Computed values

optB88-vdW//rev-vdW-DF2 run on MoO2Cl2* → MoO2Cl* + Cl* on Si-terminated tetragonal MoSi2(112) with 16.9 preadsorbed Si atoms/nm², slab cell with a surface area of 1.24 nm² (remark: the same calculation in rev-vdW-DF2 missed its lab check on clean surfaces' barriers; the layer has a lower arrangement that the search missed; the surface itself rearranges; counts from the reactant's rearranged layer) finished: energy of the transition state relative to the gas-phase reactant = -2.16 eV, energy of the transition state less that on the clean surface, both relative to the gas = 0.64 eV
RPBE//rev-vdW-DF2 run on surface reaction O2(ad) → 2 O(ad) on Ir(111) with coadsorbed CH2CHCH2 (2.9 nm⁻²), slab cell with a surface area of 1.03 nm² (remark: any barrier to entering the layer is left out) finished: energy of the transition state relative to the gas-phase reactant = -0.73 eV